## Sr7Mn4O12 (P21/c)
r2SCAN+U results
E_f: -2.68 eV atom⁻¹

## Cs4La3PuTe8 (R-3m)
r2SCAN+rVV10 results
E_f: -1.69 eV atom⁻¹

## NiPd12Cu6 (R-3)
r²SCAN results
E_f: -0.06 eV atom⁻¹

## La2CoPtC (P4/mmm)
r²SCAN results
E_f: -0.57 eV atom⁻¹

## V6O5F19 (Cm)
r2SCAN+U+rVV10 results
E_f: -2.73 eV atom⁻¹

## C18H16N2O (P-1)
r2SCAN+rVV10 results
E_f: -0.03 eV atom⁻¹

## Li2TiSe3 (C2/m)
r²SCAN results
E_f: -1.36 eV atom⁻¹

## Cs2Tl2SnBr6 (C2/m)
r2SCAN+rVV10 results
E_f: -1.27 eV atom⁻¹

## KLi2Ga2Ge2 (R-3m)
r²SCAN results
E_f: -0.34 eV atom⁻¹

## LaPd2Al2 (I4/mmm)
r²SCAN results
E_f: -0.87 eV atom⁻¹

## Ca3Ag2Zn4 (C2/m)
r²SCAN results
E_f: -0.28 eV atom⁻¹

## Zr3RhPd2Zn3 (P-62m)
r²SCAN results
E_f: -0.60 eV atom⁻¹